Y5SnS4 (space group I4/m) was studied in DFT-HSE06 (remark: doubtful: it includes the strain energy of another functional's geometry), where its ΔHf equals -1.91 eV atom⁻¹.

NiPtS₂ (space group I4₁22) was studied in RPA@r2SCAN, where its ΔHf equals -0.46 eV atom⁻¹.

Within r2SCAN-L, PtNi₂Ge₄ (space group R-3m) (remark: doubtful: it includes the strain energy of another functional's geometry) is found to have a ΔHf of -0.23 eV atom⁻¹.

Co₂Pt (space group I4/mmm) was studied in DFT-HSE06 (remark: doubtful: it includes the strain energy of another functional's geometry), where its ΔHf equals -0.20 eV atom⁻¹.